Q: What does DFT (r2SCAN) give for Sn_In in InCu2LaO4 (P-1) (1 in 4)?
A: The substitution energy is 1.17 eV.

Q: What does DFT-PBE give for Al_Ga in zincblende gallium monoarsenide (F-43m) (1 in 16) (remark: doubtful: it includes the strain energy of another functional's geometry)?
A: The substitution energy is -0.26 eV.

Task: estimate the PBE+D3(BJ) result for Zn_In in GaInS2 (P63mc) (1 in 8).
Answer: substitution energy 0.67 eV

Q: What does DFT-PBE give for Zn substituting for Al (next to 6 Al and 6 Ti) in TiAl2 (I41/amd) (1 in 16)?
A: The substitution energy is 0.31 eV.